First-principles data

Crystal & Space group & Theory & Result \\
\hline
C3H8S2 & P21/c & r²SCAN+rVV10 & nearest neighbours (C–H) 1.09 Å; nearest neighbours (C–S) 1.80 Å \\
triclinic Ag₃Mn(PO₄)₂ & P1̄ & r²SCAN+U & nearest neighbours (P–O) 1.52 Å; nearest neighbours (Mn–O) 1.91 Å; nearest neighbours (Ag–O) 2.17 Å \\
tetragonal CeTcMnSi₂ & I4̄m2 & r²SCAN & nearest neighbours (Mn–Si) 2.44 Å; nearest neighbours (Tc–Si) 2.44 Å; nearest neighbours (Ce–Si) 3.13 Å \\
monoclinic LiAg₂NpCl₈ & P2/m & r²SCAN+rVV10 & nearest neighbours (Ag–Cl) 2.50 Å; nearest neighbours (Li–Cl) 2.53 Å; nearest neighbours (Np–Cl) 2.58 Å \\
BiTi4N2S & P-6m2 & r²SCAN & nearest neighbours (Ti–N) 2.11 Å; nearest neighbours (Ti–S) 2.53 Å; nearest neighbours (Bi–Ti) 2.97 Å \\
monoclinic Tl₂CuHgBr₆ & C2/m & r²SCAN+rVV10 & nearest neighbours (Cu–Br) 2.43 Å; nearest neighbours (Hg–Br) 2.48 Å; nearest neighbours (Tl–Br) 3.27 Å \\
hexagonal Nb₄SnGeC₂ & P6̄m2 & r²SCAN & nearest neighbours (Nb–C) 2.20 Å; nearest neighbours (Nb–Ge) 2.72 Å; nearest neighbours (Nb–Sn) 2.98 Å \\
Zr2RhSi & Amm2 & r²SCAN & nearest neighbours (Rh–Si) 2.55 Å; nearest neighbours (Zr–Si) 2.76 Å; nearest neighbours (Zr–Rh) 2.77 Å \\
tetragonal CrPd₄ & I4/m & r²SCAN & nearest neighbours (Cr–Pd) 2.74 Å \\
monoclinic CsCeCu₂Cl₈ & C2/m & r²SCAN+U & nearest neighbours (Cu–Cl) 2.16 Å; nearest neighbours (Ce–Cl) 2.78 Å; nearest neighbours (Cs–Cl) 3.44 Å \\
triclinic Au₅Zn₂Al₃ & P1̄ & r²SCAN & nearest neighbours (Au–Al) 2.53 Å; nearest neighbours (Au–Zn) 2.55 Å \\
monoclinic CoC₄O₄·6H₂O & P2₁/c & r²SCAN+U+rVV10 & nearest neighbours (H–O) 0.98 Å; nearest neighbours (C–C) 1.21 Å; nearest neighbours (C–O) 1.25 Å; nearest neighbours (Co–O) 2.08 Å \\